Calculations on VMo4Cr (P4/mmm) with r²SCAN yield a states at the Fermi level of 0.56 per eV per atom.

With r²SCAN, we obtain for TiNbCu2Si4 (P4mm) a states at the Fermi level of 0.18 per eV per atom.

Calculations on Rh8Pt2Al (C2/m) with r²SCAN yield a states at the Fermi level of 1.14 per eV per atom.

Calculations on YMg2Sb2 (P-3m1) with r2SCAN+rVV10 yield a states at the Fermi level of 0.34 per eV per atom.

Calculations on Cu2HgF4 (C2/c) with r²SCAN yield a states at the Fermi level of 0.27 per eV per atom.

Calculations on La5RhS4 (I4/mmm) with r2SCAN+rVV10 yield a states at the Fermi level of 0.60 per eV per atom.

Calculations on Ca2MgSi2 (P4/mbm) with r²SCAN yield a states at the Fermi level of 0.46 per eV per atom.

Calculations on Ti2NbP2 (P4/mbm) with r²SCAN yield a states at the Fermi level of 0.60 per eV per atom.